DFT results

* NaSn2(PO4)3 in R-3, holes: r2SCAN + spin-orbit coupling (remark: The holes are so heavy that they may hop rather than move in bands, which the calculation assumes) S at carrier concentration 1e+18 cm⁻³ and T = 600 K 815 μV K⁻¹, S at carrier concentration 1e+19 cm⁻³ and T = 600 K 617 μV K⁻¹, S at carrier concentration 1e+20 cm⁻³ and T = 600 K 418 μV K⁻¹, S at carrier concentration 1e+21 cm⁻³ and T = 600 K 222 μV K⁻¹
* SrLuCuS3 in Cmcm, electrons: HSE06 + spin-orbit coupling S at carrier concentration 1e+18 cm⁻³ and T = 600 K -514 μV K⁻¹, S at carrier concentration 1e+19 cm⁻³ and T = 600 K -318 μV K⁻¹, S at carrier concentration 1e+20 cm⁻³ and T = 600 K -140 μV K⁻¹
* tetragonal PtS (platinous sulfide) in P42/mmc, no. 131, mobile holes (h⁺): HSE06 + spin-orbit coupling S at carrier concentration 1e+18 cm⁻³ and T = 600 K 622 μV K⁻¹, S at carrier concentration 1e+19 cm⁻³ and T = 600 K 427 μV K⁻¹, S at carrier concentration 1e+20 cm⁻³ and T = 600 K 252 μV K⁻¹, S at carrier concentration 1e+21 cm⁻³ and T = 600 K 128 μV K⁻¹
* tetragonal Hf2RuPdSb2 in I-42d, no. 122, conduction electrons: HSE06 + spin-orbit coupling S at carrier concentration 1e+18 cm⁻³ and T = 600 K -599 μV K⁻¹, S at carrier concentration 1e+19 cm⁻³ and T = 600 K -402 μV K⁻¹, S at carrier concentration 1e+20 cm⁻³ and T = 600 K -213 μV K⁻¹, S at carrier concentration 1e+21 cm⁻³ and T = 600 K -76 μV K⁻¹
* monoclinic AuBS2 in C2/c, no. 15, mobile holes (h⁺): r2SCAN + spin-orbit coupling S at carrier concentration 1e+18 cm⁻³ and T = 600 K 611 μV K⁻¹, S at carrier concentration 1e+19 cm⁻³ and T = 600 K 414 μV K⁻¹, S at carrier concentration 1e+20 cm⁻³ and T = 600 K 223 μV K⁻¹, S at carrier concentration 1e+21 cm⁻³ and T = 600 K 69 μV K⁻¹
* Ca4BiSbO in I4mm, electrons: r2SCAN + spin-orbit coupling (remark: The undoped crystal's own electrons and holes change the coefficient by 10 μV/K or more up to 10¹⁸ per cm³ at 900 K, and the second set's often at heavier doping and lower temperature too. Those values hang on the gap, and on giving electrons and holes the same relaxation time. r2SCAN usually makes a gap too narrow. HSE06 gives these bands a gap of 1.09 eV) S at carrier concentration 1e+18 cm⁻³ and T = 600 K -443 μV K⁻¹, S at carrier concentration 1e+19 cm⁻³ and T = 600 K -251 μV K⁻¹, S at carrier concentration 1e+20 cm⁻³ and T = 600 K -103 μV K⁻¹
* rhombohedral SbSiSe3 in R-3, no. 148, mobile holes (h⁺): HSE06 + spin-orbit coupling S at carrier concentration 1e+18 cm⁻³ and T = 600 K 557 μV K⁻¹, S at carrier concentration 1e+19 cm⁻³ and T = 600 K 360 μV K⁻¹, S at carrier concentration 1e+20 cm⁻³ and T = 600 K 176 μV K⁻¹, S at carrier concentration 1e+21 cm⁻³ and T = 600 K 61 μV K⁻¹
* tetragonal SrZnAsF in P4/nmm, no. 129, mobile holes (h⁺): HSE06 + spin-orbit coupling S at carrier concentration 1e+18 cm⁻³ and T = 600 K 637 μV K⁻¹, S at carrier concentration 1e+19 cm⁻³ and T = 600 K 440 μV K⁻¹, S at carrier concentration 1e+20 cm⁻³ and T = 600 K 253 μV K⁻¹, S at carrier concentration 1e+21 cm⁻³ and T = 600 K 92 μV K⁻¹